DFT results

r2SCAN meta-GGA predicts that a Zn atom (bonded to 4 O and 1 H; to 4 O without the defect; 2.21 Å from the defect) at an O vacancy holding one H (charge -1; as H on metal; the missing O was bonded to 1 In, 1 Ga and 2 Zn; nearest metals Ga at 1.7 Å, Zn at 1.9 Å, In at 2.1 Å, Zn at 2.2 Å and Zn at 3.4 Å) in a-InGaZnO₄ cooled at a rate of 270 × 10¹² K/s (remark: not checked against measurements; a learned potential made the glass; metals trap two of the electrons, and in HSE06 such forms are almost never as stable as charge +1; without the cell's charged background, about 0.2 eV higher per unit of positive charge; with the core hole its sign may differ) has an initial-state chemical shift of the Zn 1s binding energy from its mean in the defect-free film of -0.38 eV and a Zn 1s BE shift (initial state only, same atom, defective minus pristine) of -0.17 eV. r2SCAN meta-GGA gives a Zn atom (neighbours O at 1.89, 1.94, 2.02 and 2.08 Å; nearest metal In at 2.90 Å) in amorphous phase of In-Ga-Zn-O with 5:1:6 cation stoichiometry (quenched structure 6, no defects) (remark: not checked against measurements; a learned potential made the glass) an initial-state chemical shift of the Zn 1s binding energy from its mean in the defect-free film of 0.12 eV. r2SCAN meta-GGA predicts that a Zn atom (bonded to 4 O; 2.37 Å from the defect) at interstitial H (charge -1; as a hydroxyl; nearest metals Zn at 2.4 Å, Ga at 2.4 Å, Ga at 2.4 Å, Zn at 2.5 Å and Ga at 2.6 Å) in amorphous GaZnO_x (Ga/Zn = 2/1) (remark: not checked against measurements; a learned potential made the glass; metals trap two of the electrons; includes a lasting rearrangement of the glass; without the cell's charged background, about 0.2 eV higher per unit of positive charge; with the core hole its sign may differ) has an initial-state chemical shift of the Zn 1s binding energy from its mean in the defect-free film of 0.33 eV and a Zn 1s BE shift (initial state only, same atom, defective minus pristine) of 0.91 eV. r2SCAN meta-GGA gives a Zn atom (bonded to 4 O; to 5 O without the defect; 2.02 Å from the defect) at an O vacancy (charge +2; the missing O was bonded to 4 Zn; nearest metals Zn at 1.9 Å, Zn at 2.0 Å, Zn at 2.3 Å, Zn at 2.4 Å and Ga at 2.9 Å) in amorphous GaZnO_x (Ga/Zn = 1/5) (remark: not checked against measurements; a learned potential made the glass; without the cell's charged background, about 0.2 eV higher per unit of positive charge; with the core hole its sign may differ) an initial-state chemical shift of the Zn 1s binding energy from its mean in the defect-free film of 0.14 eV and a Zn 1s BE shift (initial state only, same atom, defective minus pristine) of 0.33 eV. r2SCAN meta-GGA predicts that a Zn atom (bonded to 5 O; 2.90 Å from the defect) at an O vacancy (charge +2; the missing O was bonded to 4 Zn; nearest metals Zn at 1.9 Å, Zn at 2.1 Å, Zn at 2.4 Å, Zn at 2.9 Å and Zn at 2.9 Å) in amorphous In-Zn oxide (In:Zn = 1:3) (remark: not checked against measurements; a learned potential made the glass; without the cell's charged background, about 0.2 eV higher per unit of positive charge; with the core hole its sign may differ) has an initial-state chemical shift of the Zn 1s binding energy from its mean in the defect-free film of -0.42 eV and a Zn 1s BE shift (initial state only, same atom, defective minus pristine) of -0.36 eV. r2SCAN meta-GGA gives a Zn atom (bonded to 5 O; 3.13 Å from the defect) at interstitial H (charge -1; as H on metal; nearest metals In at 1.8 Å, Zn at 1.9 Å, Zn at 2.5 Å, Zn at 3.0 Å and Zn at 3.0 Å) in amorphous phase of In-Ga-Zn-O with 1:3:6 cation stoichiometry (remark: not checked against measurements; a learned potential made the glass; usually not the lowest form at this charge; without the cell's charged background, about 0.2 eV higher per unit of positive charge; with the core hole its sign may differ) an initial-state chemical shift of the Zn 1s binding energy from its mean in the defect-free film of -0.07 eV and a Zn 1s BE shift (initial state only, same atom, defective minus pristine) of 0.03 eV. r2SCAN meta-GGA gives a Zn atom (bonded to 4 O; 3.91 Å from the defect) at interstitial H (charge -1; as H on metal; nearest metals Zn at 1.6 Å, In at 1.9 Å, In at 3.1 Å, In at 3.3 Å and Zn at 3.5 Å) in amorphous phase of In-Ga-Zn-O with 2:1:3 cation stoichiometry (remark: not checked against measurements; a learned potential made the glass; usually not the lowest form at this charge; without the cell's charged background, about 0.2 eV higher per unit of positive charge; with the core hole its sign may differ) an initial-state chemical shift of the Zn 1s binding energy from its mean in the defect-free film of -0.18 eV and a Zn 1s BE shift (initial state only, same atom, defective minus pristine) of -0.05 eV. r2SCAN meta-GGA gives a Zn atom (bonded to 4 O; to 5 O without the defect; 3.56 Å from the defect) at an O vacancy holding one H (charge -1; as H on metal; the missing O was bonded to 2 In and 1 Ga; nearest metals In at 2.0 Å, In at 2.1 Å, Ga at 2.1 Å, Zn at 2.7 Å and Zn at 3.2 Å) in amorphous In-Ga-Zn oxide (In:Ga:Zn = 2:1:1) (remark: not checked against measurements; a learned potential made the glass; it may ionize in a larger cell; metals trap two of the electrons, and in HSE06 such forms are almost never as stable as charge +1; without the cell's charged background, about 0.2 eV higher per unit of positive charge; with the core hole its sign may differ) an initial-state chemical shift of the Zn 1s binding energy from its mean in the defect-free film of 0.03 eV and a Zn 1s BE shift (initial state only, same atom, defective minus pristine) of 0.07 eV. r2SCAN meta-GGA gives a Zn atom (bonded to 5 O; 2.21 Å from the defect) at an O vacancy (charge +2; the missing O was bonded to 2 In and 2 Zn; nearest metals Zn at 2.2 Å, In at 2.5 Å, Zn at 2.6 Å, In at 2.7 Å and Zn at 3.6 Å) in amorphous phase of In-Ga-Zn-O with 3:1:1 cation stoichiometry (remark: not checked against measurements; a learned potential made the glass; without the cell's charged background, about 0.2 eV higher per unit of positive charge; with the core hole its sign may differ) an initial-state chemical shift of the Zn 1s binding energy from its mean in the defect-free film of 0.58 eV and a Zn 1s BE shift (initial state only, same atom, defective minus pristine) of 0.64 eV. r2SCAN meta-GGA gives a Zn atom (with a share of the trapped electrons; neighbours O at 1.97, 1.99 and 2.07 Å; nearest metal Zn at 2.51 Å; 1.59 Å from the defect) at an O vacancy (charge 0; the missing O was bonded to 4 Zn; nearest metals Zn at 1.6 Å, Zn at 1.8 Å, Zn at 1.8 Å, Zn at 2.2 Å and Zn at 2.7 Å) in amorphous In-Zn oxide (In:Zn = 1:5) (remark: not checked against measurements; a learned potential made the glass; it may ionize in a larger cell; with the core hole its sign may differ) an initial-state chemical shift of the Zn 1s binding energy from its mean in the defect-free film of 0.79 eV and a Zn 1s BE shift (initial state only, same atom, defective minus pristine) of 0.85 eV. r2SCAN meta-GGA predicts that a Zn atom (bonded to 4 O; to 5 O without the defect; 2.85 Å from the defect) at an O vacancy (charge +2; the missing O was bonded to 1 Ga and 3 Zn; nearest metals Ga at 2.2 Å, Zn at 2.7 Å, Zn at 2.8 Å, Zn at 2.8 Å and Zn at 3.1 Å) in amorphous GaZnO_x (Ga/Zn = 1/1) (remark: not checked against measurements; a learned potential made the glass; includes a lasting rearrangement of the glass; without the cell's charged background, about 0.2 eV higher per unit of positive charge; with the core hole its sign may differ) has an initial-state chemical shift of the Zn 1s binding energy from its mean in the defect-free film of 0.29 eV and a Zn 1s BE shift (initial state only, same atom, defective minus pristine) of 0.12 eV. r2SCAN meta-GGA predicts that a Zn atom (bonded to 5 O; 3.68 Å from the defect) at an O vacancy holding one H (charge +1; as H on metal; the missing O was bonded to 3 In; nearest metals In at 2.0 Å, In at 2.0 Å, In at 2.2 Å, Zn at 3.3 Å and In at 3.6 Å) in amorphous InZnO_x (In/Zn = 5/1) (remark: not checked against measurements; a learned potential made the glass; without the cell's charged background, about 0.2 eV higher per unit of positive charge; with the core hole its sign may differ) has an initial-state chemical shift of the Zn 1s binding energy from its mean in the defect-free film of -0.20 eV and a Zn 1s BE shift (initial state only, same atom, defective minus pristine) of 0.03 eV. r2SCAN meta-GGA gives a Zn atom (bonded to 5 O; to 4 O without the defect; 2.69 Å from the defect) at interstitial H (charge -1; as a hydroxyl; nearest metals Zn at 2.3 Å, Zn at 2.4 Å, Zn at 2.6 Å, Zn at 2.7 Å and Ga at 3.0 Å) in amorphous GaZnO_x (Ga/Zn = 1/2) (remark: not checked against measurements; a learned potential made the glass; metals trap two of the electrons, and in HSE06 such forms are almost never as stable as charge +1; includes a lasting rearrangement of the glass; without the cell's charged background, about 0.2 eV higher per unit of positive charge; with the core hole its sign may differ) an initial-state chemical shift of the Zn 1s binding energy from its mean in the defect-free film of -0.07 eV and a Zn 1s BE shift (initial state only, same atom, defective minus pristine) of 0.35 eV. r2SCAN meta-GGA gives a Zn atom (neighbours O at 1.93, 1.99, 2.01 and 2.06 Å; nearest metal Ga at 2.86 Å) in amorphous phase of In-Ga-Zn-O with 3:2:1 cation stoichiometry (quenched structure 4, no defects) (remark: not checked against measurements; a learned potential made the glass) an initial-state chemical shift of the Zn 1s binding energy from its mean in the defect-free film of 0.15 eV. r2SCAN meta-GGA gives a Zn atom (bonded to 5 O; to 4 O without the defect; 3.82 Å from the defect) at interstitial H (charge +1; as a hydroxyl; nearest metals Zn at 2.4 Å, Zn at 2.5 Å, Zn at 2.5 Å, In at 2.8 Å and Zn at 2.9 Å) in amorphous InZnO_x (In/Zn = 2/1) (remark: not checked against measurements; a learned potential made the glass; without the cell's charged background, about 0.2 eV higher per unit of positive charge; with the core hole its sign may differ) an initial-state chemical shift of the Zn 1s binding energy from its mean in the defect-free film of -0.04 eV and a Zn 1s BE shift (initial state only, same atom, defective minus pristine) of -0.01 eV. r2SCAN meta-GGA gives a Zn atom (bonded to 4 O; 3.09 Å from the defect) at an O vacancy holding one H (charge +1; as H on metal; the missing O was bonded to 2 Ga and 1 Zn; nearest metals Ga at 1.8 Å, Zn at 2.2 Å, Ga at 2.9 Å, Zn at 3.1 Å and Zn at 3.2 Å) in amorphous phase of In-Ga-Zn-O with 1:1:2 cation stoichiometry (remark: not checked against measurements; a learned potential made the glass; includes a lasting rearrangement of the glass; without the cell's charged background, about 0.2 eV higher per unit of positive charge; with the core hole its sign may differ) an initial-state chemical shift of the Zn 1s binding energy from its mean in the defect-free film of -0.01 eV and a Zn 1s BE shift (initial state only, same atom, defective minus pristine) of 0.11 eV.